Simulation summary

Si–C bond hydrolysis of the low-k SiCOH model cluster Si(CH₃)₂(OH)-CH₃ in liquid water (3 further explicit waters, in pure water, dissociative path) was studied in r2SCAN-D4/SMD//B3LYP-D4 (remark: this method missed its lab check), where its Gibbs energy of the reactant complex relative to the separated reactants (25 °C) equals 12.5 kJ/mol, its Gibbs energy of the first transition state relative to the separated reactants (Si-C breaks and 3 H transfers, 25 °C) equals 178.4 kJ/mol, its Gibbs energy of the intermediate relative to the separated reactants (with the bond broken and nothing in its place, 25 °C) equals 108.0 kJ/mol and its Gibbs energy of the product complex relative to the separated reactants (25 °C) equals -89.2 kJ/mol.